Computed values

crystal, symmetry, case, theory, remark, result
indium chromium oxide InCrO2, R-3m, -, LDA, doubtful: it includes the strain energy of another functional's geometry, formation energy -1.75 eV atom⁻¹
strontium calcium hafnium oxide Sr3Ca3HfO8, C2/m, -, GGA-PBEsol, doubtful, direction-averaged hole mass mh (harmonic mean) 1.139 m_e
Ca3RhSn3, C2/m, -, GGA-PBEsol, without LO-TO splitting, highest-frequency Γ mode without LO–TO splitting 205 cm⁻¹
Ta8V intermetallic, I4/mmm, "substitutional Hf impurity at the Ta site (14-fold site), 1 in 24", HSE, -, N(E) within ~0.4 eV of EF 1.174 states/eV per atom
strontium cobalt zinc phosphide SrCoZnP, P4/nmm, "(1 0 1) slab, 10.6 Å film", GGA-PBEsol, -, N(E) within ~0.2 eV of EF 0.536 states/eV per atom; largest local spin magnetic moment μ_spin 0.000 μB
tantalum titanium oxide TaTi2O6, P42/mnm, "(0 0 1) slab, 4.5 Å film", HSE, -, ionization energy 4.90 eV
Mg14NiSn intermetallic, Amm2, "neutral vacancy on the Mg sublattice (site 4 of 7), 32-atom cell, from the pure elements", WC, doubtful: it includes the strain energy of another functional's geometry, formation energy 0.89 eV
epsilon-Ti2N, P42/mnm, "Hf substituting for Ti, 6.25% Hf", r²SCAN, -, N(E) within ~0.4 eV of EF 0.468 states/eV per atom
rhenium dioxide trifluoride (ReO2F3), P21/c, "substitutional Cl impurity at the O site (site 2 of 2), 1 in 16", r²SCAN, doubtful: it includes the strain energy of another functional's geometry, energy of substitution 1.41 eV
high-pressure clinoenstatite (magnesium metasilicate), C2/c, "substitutional Fe impurity at the Si site, 12.5% Fe", PBEsol+SOC, -, net spin magnetic moment per cell 3.998 μB; largest local spin magnetic moment μ_spin 3.040 μB; magnitude of the largest atomic orbital magnetic moment 0.006 μB
ZrTi2Co3Cu6, Fmmm, -, EAM (force field), doubtful: it relaxed to a cell whose proportions differ from the given one's by over 8%, "highest Γ-point phonon frequency of the simulation cell 312.6 cm⁻¹; E_mix (ref. ZrCoCu2 and TiCoCu2, both I4/mmm) -6.042 meV/atom"
TiPd2, I4/mmm, "Ga substituting for Pd, 1 in 18", HSE, -, energy of substitution -0.69 eV
LiSrP, P-6m2, "(11-20) surface, 10.6 Å film", TASK, -, calculated band gap 1.85 eV
hafnium tantalum niobium carbide HfTa2NbC4, Pmm2, "substitutional Sn impurity at the Ta site (site 2 of 2), 1 in 8", r2SCAN+SOC, doubtful: it includes the strain energy of another functional's geometry, energy of substitution 5.45 eV
Ti2Pd2GaBi intermetallic, I-42d, "neutral Pd-on-Bi antisite, 24-atom cell, from the pure elements", r2SCAN+D3(BJ), -, formation energy 2.05 eV
MoNi3 intermetallic, P63/mmc, -, EAM (force field), without LO-TO splitting, highest-frequency Γ mode without LO–TO splitting 288 cm⁻¹
barium chromium sulfide BaCrS3, P63/mmc, "substitutional Sb impurity at the Cr site, 1 in 6", GGA-PBEsol, -, lattice parameter a 6.617 Å; length of lattice vector c 5.652 Å; average distance from the dopant site to its 6 nearest neighbors 2.472 Å; relative change in mean atomic volume 4.255 %
Sr2LaSbO6, P21/c, "neutral Sb vacancy, 40-atom cell", r2SCAN+rVV10, -, net spin magnetic moment per cell 5 μB; largest local spin magnetic moment μ_spin 0.771 μB
fluorite-type PtSn2, Fm-3m, -, PET-MAD-S 1.6 (machine-learned potential), -, B0 78 GPa
Cs2ThI2Br4, I4/mmm, -, PET-OMat-S (machine-learned potential), -, formation energy -1.86 eV atom⁻¹
CaMg5Sc4 intermetallic, P4/mmm, "substitutional La impurity at the Sc site (next to 8 Mg and 6 Sc), 1 in 16", r2SCAN+SOC, -, energy of substitution 0.15 eV
cobalt nickel boride Co2NiB, I-4, -, HISS, -, N(E) within ~0.4 eV of EF 0.172 states/eV per atom; spin polarisation near the Fermi level 13.24 %; largest local spin magnetic moment μ_spin 2.139 μB
Ti3Ta3Si4, C2, "Sb substituting for Si (site 3 of 3), 1 in 12", r²SCAN, -, lattice parameter a 9.475 Å; unit-cell edge length b 9.521 Å; length of lattice vector c 3.468 Å; average distance from the dopant site to its 9 nearest neighbors 2.707 Å; relative change in mean atomic volume 2.175 %
MgY3Cu8 intermetallic, Cm, -, HSE, -, N(E) within ~0.4 eV of EF 0.468 states/eV per atom